- WReO6 (P4/mmm), -3.6% biaxial strain in the (001) plane, other dimensions held: PBEsol DOS near EF (about ±0.2 eV) 0.158 states/eV per atom, E(ε) − E(0) 89.98 meV atom⁻¹, ⟨σ∥⟩ (tension positive) -31.90 GPa
- HfW4C5 (P-6m2): PBEsol DOS near EF (about ±0.2 eV) 0.359 states/eV per atom
- Fe2OTe (R-3m): PBEsol (remark: not the ground state) DOS near EF (about ±0.2 eV) 0.778 states/eV per atom, mean carrier speed at the Fermi energy 2.702 10⁵ m/s, spin polarization P close to the Fermi level -51.30 %, maximum atom-resolved spin moment 2.891 μB
- TaWAl4 (Cmmm), on the lattice of TaWSi4: PBE DOS near EF (about ±0.2 eV) 0.902 states/eV per atom
- Ge2Au2Te5 (P-3m1): RPBE (remark: doubtful) DOS near EF (about ±0.2 eV) 0.394 states/eV per atom
- Ba3Ca3GaBiO2 (P-4m2): PBE (remark: doubtful) DOS near EF (about ±0.2 eV) 0.224 states/eV per atom
- HfWTi2Si4 (Pm), +1% (010) biaxial strain: r2SCAN DOS near EF (about ±0.2 eV) 0.474 states/eV per atom, E(ε) − E(0) 2.459 meV atom⁻¹, ⟨σ∥⟩ (tension positive) 2.670 GPa
- tetragonal TiRh, -2% (110) biaxial strain: PBE DOS near EF (about ±0.2 eV) 1.267 states/eV per atom, mean carrier speed at the Fermi energy 3.487 10⁵ m/s, E(ε) − E(0) 9.199 meV atom⁻¹, ⟨σ∥⟩ (tension positive) -4.900 GPa
- TiW2 (Cmmm), +1.5% (001) biaxial strain, out-of-plane dimension fixed: revPBE DOS near EF (about ±0.2 eV) 1.028 states/eV per atom, E(ε) − E(0) 11.27 meV atom⁻¹, ⟨σ∥⟩ (tension positive) 7.013 GPa
- ZrMoN2 (P-3m1), on the lattice of TiMoN2: revPBE DOS near EF (about ±0.2 eV) 0.298 states/eV per atom, mean carrier speed at the Fermi energy 3.910 10⁵ m/s
- In2GaAlSe6 (R3), ε_[11-20] = -1.5%, uniaxial: r2SCAN (remark: doubtful: the k-mesh, or the interpolation on it, may be too coarse) DOS near EF (about ±0.2 eV) 0.008 states/eV per atom
- δ-TiH2 (Fm-3m): r2SCAN DOS near EF (about ±0.2 eV) 0.555 states/eV per atom, mean carrier speed at the Fermi energy 1.968 10⁵ m/s
- SrAlGe (P-6m2), same cell size and shape as BaAlGe: PBEsol DOS near EF (about ±0.2 eV) 0.463 states/eV per atom, mean carrier speed at the Fermi energy 5.791 10⁵ m/s
- FeNiB2 (Pmn2_1), +2% (001) biaxial strain: PBEsol (remark: doubtful) DOS near EF (about ±0.2 eV) 0.314 states/eV per atom, E(ε) − E(0) 9.552 meV atom⁻¹
- LiNbSO (Pmm2), -2.4% uniaxial deformation along [100], cell otherwise fixed: r2SCAN DOS near EF (about ±0.2 eV) 0.275 states/eV per atom, mean carrier speed at the Fermi energy 2.913 10⁵ m/s
- Sr2MgIrO6 (Fm-3m), +2% (111) biaxial strain: PBE DOS near EF (about ±0.2 eV) 0.705 states/eV per atom, E(ε) − E(0) 7.085 meV atom⁻¹, ⟨σ∥⟩ (tension positive) 4.583 GPa
- NbPtSe4 (P2/m): rev-vdW-DF2 DOS near EF (about ±0.2 eV) 0.563 states/eV per atom
- MgCuO2 (P4/mmm): vdW-DF-cx DOS near EF (about ±0.2 eV) 0.179 states/eV per atom, mean carrier speed at the Fermi energy 6.414 10⁵ m/s
- VW2CN2 (Cm), -3% (010) biaxial strain: PBEsol DOS near EF (about ±0.2 eV) 0.309 states/eV per atom, E(ε) − E(0) 53.25 meV atom⁻¹, ⟨σ∥⟩ (tension positive) -30.12 GPa
- half-Heusler MgCuSb, +1.5% (001) biaxial strain: r2SCAN DOS near EF (about ±0.2 eV) 0.100 states/eV per atom
- Hg2CrO4 (I4/mmm): PBE DOS near EF (about ±0.2 eV) 0.332 states/eV per atom, spin polarization P close to the Fermi level 21.64 %
- Ag3Au3Pb2 (R3m), on the lattice of Ag3Au3Sn2: PBEsol DOS near EF (about ±0.2 eV) 0.268 states/eV per atom
- SrCaMn2O6 (P4/mmm): r2SCAN (remark: not the ground state; doubtful) DOS near EF (about ±0.2 eV) 0.082 states/eV per atom, spin polarization P close to the Fermi level -26.53 %
- WSe3 (P4/nmm): WC (remark: doubtful) DOS near EF (about ±0.2 eV) 0.222 states/eV per atom